DFT results

At the r²SCAN-D4//ωB97X-D3(BJ) level, gaseous Si(SiH3)Cl2 (name: dichloro(silyl)silicon) (remark: not checked against measurements) shows a vertical ionization energy of 8.29 eV, a vertical electron affinity of 1.47 eV, an adiabatic electron affinity of 2.28 eV and an anion vertical detachment energy of 2.87 eV.

At the CCSD(T)//ωB97X-D3(BJ) level, gaseous RuF2 (name: ruthenium difluoride) (remark: not checked against measurements) shows a vertical ionization energy of 10.67 eV, an adiabatic ionization energy of 10.49 eV, a vertical electron affinity of 1.94 eV, an adiabatic electron affinity of 2.01 eV and an anion vertical detachment energy of 2.10 eV.

According to r²SCAN-D4//ωB97X-D3(BJ), gaseous Ti(MeCp)Br3 (name: tribromo(methylcyclopentadienyl)titanium) (remark: not checked against measurements) has a vertical ionization energy of 8.74 eV, an adiabatic ionization energy of 8.51 eV, a vertical electron affinity of 1.56 eV, an adiabatic electron affinity of 2.03 eV and an anion vertical detachment energy of 2.20 eV.

At the CCSD(T)//ωB97X-D3(BJ) level, gaseous Au(NH3) (name: amminegold) (remark: not checked against measurements) shows a vertical ionization energy of 7.07 eV, an adiabatic ionization energy of 6.79 eV, a vertical electron affinity of 0.85 eV, an adiabatic electron affinity (the anion is in loosely held pieces) of 2.05 eV and an anion vertical detachment energy (the anion is in loosely held pieces) of 2.54 eV.